First-principles data

GGA-PBEsol gives ordered Cd₀.₅Zn₀.₅S (P3m1) a polycrystalline shear modulus in the Voigt-Reuss-Hill approximation of 22.97 GPa, an aggregate Young's modulus Y (VRH) of 61.88 GPa, an elastic tensor component C11 of 95.64 GPa, an elastic tensor component C12 of 51.44 GPa and an elastic tensor component C13 of 46.99 GPa.

SevenNet-0 (machine-learned potential) predicts that TaNb₂C₃ (P3̄m1) has a volume of 11.4 Å³/atom.

GGA-PBE gives Co2Al13Cd (Amm2) (+1% biaxial strain in the (001) plane, other dimensions held) a D(E) averaged from about 0.4 eV below to about 0.4 eV above E_F of 0.441 states/eV per atom, a strain energy of 2.037 meV/atom and an average in-plane stress (σ_xx + σ_yy)/2 (tensile > 0) of 1.956 GPa.

PBE+D3(BJ) gives ordered ZrS₀.₂₅Se₁.₇₅ (Pm) a volume of 24.0 Å³/atom.

HSE06@PBE gives an atomically thin sheet of InSe an ionization potential of 6.40 eV.

GGA-PBE gives Ho2NiGa10 (I4/mmm) a volume of 18.7 Å³/atom.

GGA-PBEsol gives SnReSe₄ (P2/m) (at 1.5 GPa) a D(E) averaged from about 0.2 eV below to about 0.2 eV above E_F of 0.625 states/eV per atom and a maximum site-projected spin moment of 0.000 μ_B.

GGA-PBEsol predicts that Sc3InGa2N6 (P3m1) (-3.6% biaxial strain in the (0001) plane, other dimensions held) (remark: doubtful: two programs disagree under PBEsol) has a strain energy of 51.20 meV/atom.